DFT results

Crystal  Space group  Case  Method  Remark  Result
MnNiRhPt  Pmmm  -  r2SCAN + SOC  -  orbital contribution to the Rh magnetic moment with spins oriented along the a axis 0.039 μB; orbital contribution to the Pt magnetic moment with spins oriented along the a axis 0.027 μB
2H-CuAlO2  P63/mmc  neutral aluminum monovacancy, μ_Al at the Al-rich limit  DFT (r2SCAN)  ends as Cu on Al's site, 4.3 Å from a vacancy of Cu  formation enthalpy 7.65 eV